First-principles data

Crystal; Symmetry; Theory; Remark; Enthalpy of mixing ΔH_mix from the Fm-3m end members RbBr and AgBr [meV atom⁻¹]
Rb3AgBr4; Pm-3m; PET-OMAD-S (machine-learned potential); doubtful: the cell and its end members may not have kept one structure; 119.8
RbAg3Br4; Pm-3m; DFT-PBE; doubtful: the cell and its end members may not have kept one structure; 126.1